* amorphous Si3N4 film surface with NH2 and NH site densities of 4.3 and 4.3 nm⁻², respectively, reaction N-H* + MoCl5 → N-MoCl4* + HCl at a full inhibitor layer of dichlorodimethylsilane (bound by SiMe2Cl2 + H* → SiC2H6Cl* + HCl; 2.6 per nm²), less one molecule per cell,, 1.16 nm² cell, gas at 10 Pa: transition-state theory on HSE06-D3(BJ)//r2SCAN+rVV10 (remark: not checked against measurements; its edge-sharing tetrahedra may be unusually reactive; one patch of a glass that a learned potential made; the slab has a lower form; with estimated vibrations) Arrhenius activation energy of the reaction from the adsorbed state (400 °C) 1.12 eV, log10 of the rate constant of the reaction from the adsorbed state in s⁻¹ (400 °C) 4.8, log10 of the reverse rate constant in s⁻¹ (400 °C) 4.2, log10 of the reaction probability per collision (400 °C) -4.0
* amorphous SiO2 with 4.1 OH per nm², reaction O-H* + Hf(MeCp)2Me2 → O-Hf(MeCp)2Me* + CH4 (Hf(MeCp)2Me2 = dimethylbis(methylcyclopentadienyl)hafnium) at a full inhibitor layer of acetic acid (bound by AcOH + OH* → C2H3O2* + H2O; 3.4 per nm²), less one molecule per cell,, 1.45 nm² cell, gas at 10 Pa: transition-state theory on optB88-vdW//r2SCAN+rVV10 (remark: not checked against measurements; an unconfirmed saddle; one patch of a glass that a learned potential made; the slab has a lower form; with estimated vibrations) Arrhenius activation energy of the reaction from the adsorbed state (250 °C) 0.59 eV, log10 of the rate constant of the reaction from the adsorbed state in s⁻¹ (250 °C) 5.5, log10 of the reverse rate constant in s⁻¹ (250 °C) -12.5, log10 of the reaction probability per collision (250 °C) -4.0
* pristine Cu(111), reaction [C2F3O2]* + HfCp(NMe2)3 → NMe2* + [C2F3O2]Hf(C5H5)(NMe2)2* (HfCp(NMe2)3 = (cyclopentadienyl)tris(dimethylamido)hafnium) at a full inhibitor layer of CF3COOH (bound by CF3COOH → C2O2F3* + ½ H2; 6.1 per nm²), 1.48 nm² cell, gas at 10 Pa: transition-state theory on r2SCAN+rVV10 (remark: not checked against measurements; a surface atom is drawn up, over an unknown barrier; an unconfirmed saddle; its electronic state is in doubt; the adsorbed precursor is ionized, so this holds only at about one per cell; with estimated vibrations) Arrhenius activation energy of the reaction from the adsorbed state (250 °C) 2.40 eV, log10 of the prefactor of the reaction from the adsorbed state in s⁻¹ (250 °C) 12.7, log10 of the rate constant of the reaction from the adsorbed state in s⁻¹ (250 °C) -10.4, log10 of the forward rate per site in s⁻¹, ignoring the reverse reaction (250 °C) -16.5
* OH-terminated amorphous Al2O3 (7.2 OH nm⁻²), reaction OH* + PhSH → SPh* + H2O (PhSH = benzenethiol), 1.11 nm² cell, gas at 10 Pa: transition-state theory on rev-vdW-DF2//r2SCAN+rVV10 (remark: this method missed its lab check on sticking probabilities; a lower path may exist; one patch of a glass that a learned potential made; the slab has a lower form) Arrhenius activation energy of the reaction from the adsorbed state (250 °C) 0.81 eV, log10 of the rate constant of the reaction from the adsorbed state in s⁻¹ (250 °C) 3.4, log10 of the reverse rate constant in s⁻¹ (250 °C) 11.4, log10 of the reaction probability per collision (250 °C) -5.9
* amorphous Si2N2O (1.7 NH2/nm², 3.4 OH/nm², 3.4 NH/nm²), reaction PH3 → PH2* + H* (with the H going to the surface's N or O, opening one of the surface's Si-N bonds), 1.18 nm² cell, gas at 10 Pa: transition-state theory on rev-vdW-DF2//r2SCAN+rVV10 (remark: this method missed its lab check on sticking probabilities; its edge-sharing tetrahedra may be unusually reactive; one patch of a glass that a learned potential made; the slab has a lower form) Arrhenius activation energy of the reaction from the adsorbed state (250 °C) 1.81 eV, log10 of the rate constant of the reaction from the adsorbed state in s⁻¹ (250 °C) -6.3, log10 of the reverse rate constant in s⁻¹ (250 °C) 0.6, log10 of the forward rate per site in s⁻¹, ignoring the reverse reaction (250 °C) -14.3
* pristine W(110), reaction [C4H7O]* + MoOCl4 → Cl* + [C4H7O]MoOCl3* at a full inhibitor layer of butanal (bound by butanal → C4H7O* + ½ H2; 4.0 per nm²), 1.48 nm² cell, gas at 10 Pa: transition-state theory on r2SCAN+rVV10 (remark: not checked against measurements; from a constrained structure, not a true saddle; the adsorbed precursor is ionized, so this holds only at about one per cell; the top may be a constrained point on the way into the layer; with estimated vibrations) Arrhenius activation energy of the reaction from the adsorbed state (400 °C) 0.12 eV, log10 of the prefactor of the reaction from the adsorbed state in s⁻¹ (400 °C) 12.2, log10 of the rate constant of the reaction from the adsorbed state in s⁻¹ (400 °C) 11.3, log10 of the forward rate per site in s⁻¹, ignoring the reverse reaction (400 °C) 4.1
* bare Ru(0001), reaction Ru(chd)(CO)3 → Ru(chd)(CO)3* (between the inhibitors; Ru(chd)(CO)3 = tricarbonyl(1,3-cyclohexadiene)ruthenium) at a full inhibitor layer of pyridine (bound by pyridine → pyridine*; 2.5 per nm²), 1.57 nm² cell, gas at 10 Pa: transition-state theory on optB88-vdW//r2SCAN+rVV10 (remark: not checked against measurements; from a constrained structure, not a true saddle; the inhibitors move aside, over an unknown barrier; the top may be a constrained point on the way into the layer; with estimated vibrations) Arrhenius activation energy of the reaction from the adsorbed state (250 °C) 1.38 eV, log10 of the rate constant of the reaction from the adsorbed state in s⁻¹ (250 °C) -2.7, log10 of the reverse rate constant in s⁻¹ (250 °C) -14.0, log10 of the reaction probability per collision (250 °C) -14.3
* a-MoO3 with 4.1 OH/nm² (Mo native oxide model), reaction O-H* + HfCpCl3 → O-Hf(C5H5)Cl2* + HCl (HfCpCl3 = trichloro(cyclopentadienyl)hafnium), 1.46 nm² cell, gas at 10 Pa: transition-state theory on optB88-vdW//r2SCAN+rVV10 (remark: r2SCAN+rVV10 missed its lab check on sticking probabilities; one patch of a glass that a learned potential made) Arrhenius activation energy of the reaction from the adsorbed state (250 °C) 0.51 eV, log10 of the rate constant of the reaction from the adsorbed state in s⁻¹ (250 °C) 7.5, log10 of the reverse rate constant in s⁻¹ (250 °C) 12.0, log10 of the reaction probability per collision (250 °C) -1.6
* OH-terminated amorphous HfO2 (6.7 OH nm⁻²), reaction [C5H7O2]* + Ru(tmm)(CO)3 → [C5H7O2]Ru(tmm)(CO)2* + CO (Ru(tmm)(CO)3 = tricarbonyl(trimethylenemethane)ruthenium) at a full inhibitor layer of acetylacetone (enol) (bound by Hacac + OH* → C5H7O2* + H2O; 3.3 per nm²), less one molecule per cell,, 1.19 nm² cell, gas at 10 Pa: transition-state theory on r2SCAN+rVV10 (remark: not checked against measurements; an unconfirmed saddle; one patch of a glass that a learned potential made; with estimated vibrations) Arrhenius activation energy of the reaction from the adsorbed state (250 °C) 2.13 eV, log10 of the prefactor of the reaction from the adsorbed state in s⁻¹ (250 °C) 13.2, log10 of the rate constant of the reaction from the adsorbed state in s⁻¹ (250 °C) -7.4, log10 of the reverse rate constant in s⁻¹ (250 °C) 4.9, log10 of the reaction probability per collision (250 °C) -21.0
* bare TiN(100), reaction Mo(NMe2)4 → C8H23MoN4* + H* (by C-H scission, on the surface's metal atoms; Mo(NMe2)4 = tetrakis(dimethylamido)molybdenum) at a full inhibitor layer of butanethiol (bound by BuSH → C4H9S* + ½ H2; 5.6 per nm²), 1.78 nm² cell, gas at 10 Pa: transition-state theory on rev-vdW-DF2//r2SCAN+rVV10 (remark: not checked against measurements; from a constrained structure, not a true saddle; its electronic state is in doubt; the reference layer relaxed to a lower form; with estimated vibrations) Arrhenius activation energy of the reaction from the adsorbed state (250 °C) 6.47 eV, log10 of the rate constant of the reaction from the adsorbed state in s⁻¹ (250 °C) -54.3, log10 of the reaction probability per collision (250 °C) -68.6